Simulation summary

crystal & case & method & remark & result \\
\hline
pristine ruthenium (0001) substrate & S atom (bonded to 2 C, and to Ru of the surface) of intact adsorbed thiophene, at a coverage of 0.99/nm² & PBEsol ΔSCF on r2SCAN+rVV10 geometries & not checked against measurements; at best metastable, as a reacted form is lower & core-level S 2p3/2 binding-energy shift (relative to S bonded to 2 C in gaseous thiophene, after adding the adsorbate-free surface's work function) -1.28 eV \\
hydroxylated m-ZrO2(-111) slab with 4.5 bridge-bonded OH per nm² of surface & S atom (in C4H9S; bonded to C, and to Zr of the surface; accepting an H bond from O) of reacted BuSH (split into C4H9S (on Zr) and H (on O)), at a coverage of 0.75/nm² & HSE06 ΔSCF on r2SCAN+rVV10 geometries & not checked against measurements; other products may be lower & core-level S 2p3/2 binding-energy shift (relative to S bonded to H and C in gaseous BuSH) -3.22 eV \\
hydroxylated hexagonal La2O3(0001), with 10.0 OH per nm² & S atom (in C2H5S; bonded to C, and to 2 La of the surface; accepting an H bond from O) of the adsorbed product of the step OH* + EtSH → SEt* + H2O, coverage 0.83 per nm² & HSE06 ΔSCF on r2SCAN+rVV10 geometries & not checked against measurements; one of several forms of this termination; the surface is metastable, as it has a lower form; the product may have lower forms; a little less sure, as it converged slowly & S 2p3/2 BE shift from S bonded to H and C in ethyl mercaptan vapor -4.15 eV \\
hydroxylated anatase TiO2(001), with 4.7 terminal OH per nm² & S atom (bonded to H and C, and to Ti of the surface) of intact adsorbed EtSH, coverage 0.78 per nm² & r2SCAN ΔSCF on r2SCAN+rVV10 geometries & not checked against measurements; the real surface's full reconstruction is left out & S 2p3/2 BE shift from S bonded to H and C in ethyl mercaptan vapor -0.21 eV; initial-state part of the S 2p3/2 shift (relative to S bonded to H and C in gaseous EtSH) 1.54 eV; final-state (screening) part of the S 2p3/2 shift (relative to S bonded to H and C in gaseous EtSH) -1.75 eV \\